Simulation summary

At the RPA@r2SCAN on r2SCAN+rVV10 geometries level, the monoclinic polymorph of ZrO$_{2}$ (space group P21/c) (epitaxial constraint: polar phase (001), biaxial strain -3%, orientation chosen by lowest energy for this phase) (remark: not checked against measurements) shows a ΔE relative to the polar Pca2_1 film of -27.5 meV per formula unit.

At the rev-vdW-DF2 level, the band of the Si-O stretch of OH bonded to Si (mixed with the motion of the slab's own bonds; bend of OH bonded to Si; one mode per cell) at the reacting site before the step O-HfCl3* + N2H4 → O-HfCl2(NHNH2)* + HCl (earlier: HfCl4 binds at O-H and loses Cl as HCl) on α-cristobalite SiO$_{2}$(101) surface with 4.9 single silanol groups per nm² (simulation cell of 1.6 nm²) (remark: not checked against measurements) shows an infrared intensity per cell for polarization perpendicular to the surface of 1.2 km/mol.

According to r2SCAN + T-matrix and Boltzmann transport, vanadium at the In position in cubic diindium trioxide (1 × 10²⁰ cm⁻³ defects in the +2 charge state on C2 indium sites, excluding phonon scattering by free carriers) (remark: this method missed its lab check on dopants that give free carriers; the defect's scattering is probably a little low) has a κ$_{L}$ reduction at room temperature of 16 % and a thermal resistivity increment ΔW (300 K) of 14 m K/kW.

At the r2SCAN+rVV10 level, the reaction Hf(NMe2)4 → C8H23HfN4* + H* (by C-H scission; Hf(NMe2)4 = tetrakis(dimethylamido)hafnium) at a full inhibitor layer of bis(dimethylamino)dimethylsilane (bound by SiMe2(NMe2)2 → SiC6H17N2* + ½ H2; 1.9 per nm²) on pristine Ru(0001) (supercell area of 1.57 nm²) (remark: the inhibitors move aside, over an unknown barrier) shows a Bader charge of the reacting C atom at the transition state of 0.29 e and a Bader charge of the reacting H atom at the transition state of -0.11 e.